Calculated properties

formula; method; shortest C-Mo distance (adsorbate C, surface Mo) [angstrom]; d_max(C-H) within the adsorbate [angstrom]; maximum C–C bond distance in the adsorbate [angstrom]
CH2CHCH2 on Mo(111); rev-vdW-DF2; 2.19; 1.12; 1.47